{"formula": "Pd_3 on β-Si₃N₄(101̄0) (4.5 NH₂ nm⁻² and 4.5 NH nm⁻²)", "case": "most stable configuration found, no reaction with the surface", "xc": "r²SCAN+rVV10", "remark": "this method missed its lab check; the flat form isn't level", "energy released per atom on forming the adsorbed cluster from free gas-phase atoms (positive if exothermic) [eV]": 2.40}
{"formula": "a 2-atom Nb cluster on bare tetragonal W2N(001), of the β-Mo2N type", "case": "lowest form found, unreacted with the surface", "xc": "DFT (PBEsol)", "remark": "the same calculation in r2SCAN+rVV10 missed its lab check; rests on an intact structure that is metastable against reacting with the surface; the program warned about an electronic state; the surface is metastable, as it has a lower form", "energy released per atom on forming the adsorbed cluster from free gas-phase atoms (positive if exothermic) [eV]": 6.66}
{"formula": "Bi_2 cluster on H-terminated 4H-SiC(0001) (one H per top-layer Si atom)", "case": "most stable configuration found, no reaction with the surface", "xc": "r²SCAN+rVV10", "remark": "this method missed its lab check", "energy released per atom on forming the adsorbed cluster from free gas-phase atoms (positive if exothermic) [eV]": 1.25}